Computed values

compound, case, method, remark, result
hydrolytic cleavage of the silicon–nitrogen bond of the SiCN model compound SiF3-N(CH3)SiH3 by H3O⁺ in aqueous acid, "3 additional explicit water molecules, 1 M etchant, associative mechanism", r2SCAN-D4/SMD//B3LYP-D4, this method missed its lab check; the change with temperature is unreliable; ωB97M-V's Si-N barriers are far below those from measured etch rates, "log10 k (Eyring, per bond, k in s⁻¹, 80 °C, 1 M etchant) 3.0; log10 k (Eyring, per bond, k in s⁻¹, 160 °C, 1 M etchant) 3.1"
NH4⁺-assisted cleavage by F⁻ of the Si–O bond in a Si(OSiH3)3-OSiH3 cluster representing SiO2 in water, associative route in 1 M pre-associated etchant with 3 extra explicit solvent waters, r2SCAN-D4/SMD//B3LYP-D4, this method missed its lab check; the change with temperature is unreliable, base-10 logarithm of the per-bond Eyring rate in s⁻¹ at 80 °C and a pre-associated etchant concentration of 1 mol L⁻¹ -0.1
the aqueous cleavage of the Si-O bond of Si(OH)3-OSi(OSiH3)3 (a cluster model of SiO2) by H3PO4, "3 further explicit waters, etchant at 1 mol/L, associative path", LC-ωPBE-D3(BJ)/SMD//B3LYP-D4, this method missed its lab check; the change with temperature is unreliable, "log10 k (Eyring, per bond, k in s⁻¹, 80 °C, 1 M etchant) 0.8; log10 k (Eyring, per bond, k in s⁻¹, 160 °C, 1 M etchant) 1.0"
"Ti(OH)3-NHTi(OH)3 + H2SO4 reaction in water (Ti–N cleavage, cluster model of an oxidized Ti nitride surface)", "microsolvated by 3 additional H2O, c(preassociated etchant) = 1 mol/L, entering ligand first adds to the metal center", r2SCAN-D4/SMD//B3LYP-D4, "this method missed its lab check; the change with temperature is unreliable; the metal has fewer neighbors than in many solids, so may react far more easily than its film; the metal may hold too few waters; ωB97M-V's barriers on metals are below measured ones; forms with a further bridge, which can be much lower, were left out", base-10 logarithm of the per-bond Eyring rate in s⁻¹ at 80 °C and a pre-associated etchant concentration of 1 mol L⁻¹ 9.1; base-10 logarithm of the per-bond Eyring rate in s⁻¹ at 160 °C and a pre-associated etchant concentration of 1 mol L⁻¹ 10.2
water-induced Si–O bond scission of Si(OH)F2-OH in aqueous medium, "extra explicit H2O: 3, medium: pure water, mechanism: associative", ωB97M-V/C-PCM//B3LYP-D4, this method missed its lab check; the change with temperature is unreliable, per-bond log10 TST rate (rate in s⁻¹) in water alone at T = 80 °C 5.7; per-bond log10 TST rate (rate in s⁻¹) in water alone at T = 160 °C 5.3
OH⁻-mediated Ge–Si bond scission in the SiGe model cluster Ge(OH)F2-SiH3 in water, "3 additional explicit water molecules, 1 M etchant, associative mechanism", PBE0-D3(BJ)/SMD//B3LYP-D4, this method missed its lab check; the change with temperature is unreliable; ωB97M-V's barriers for Ge and SiGe are far above those from measured etch rates, "log10 k (Eyring, per bond, k in s⁻¹, 80 °C, 1 M etchant) -7.9"
Si-O bond breaking by aqueous F⁻ etchant in the SiF3-OTi(OH)3 cluster model of Ti silicate, "3 additional explicit water molecules, 1 M etchant, associative mechanism", PBE0-D3(BJ)/SMD//B3LYP-D4, "this method missed its lab check; the change with temperature is unreliable; the metal has fewer neighbors than in many solids, so may react far more easily than its film; the metal may hold too few waters; forms with a further bridge, which can be much lower, were left out", "log10 k (Eyring, per bond, k in s⁻¹, 80 °C, 1 M etchant) 2.9"
Ti–O bond cleavage in Ti(OH)3-OTi(OH)3 (a cluster model of TiO2) by HF in aqueous solution, "4 additional explicit water molecules, 1 M etchant, pathway in which the metal first binds the incoming group", LC-ωPBE-D3(BJ)/SMD//B3LYP-D4, "this method missed its lab check; the change with temperature is unreliable; the metal has fewer neighbors than in many solids, so may react far more easily than its film; the metal may hold too few waters; ωB97M-V's barriers on metals are below measured ones; forms with a further bridge, which can be much lower, were left out", "log10 k (Eyring, per bond, k in s⁻¹, 80 °C, 1 M etchant) 7.9"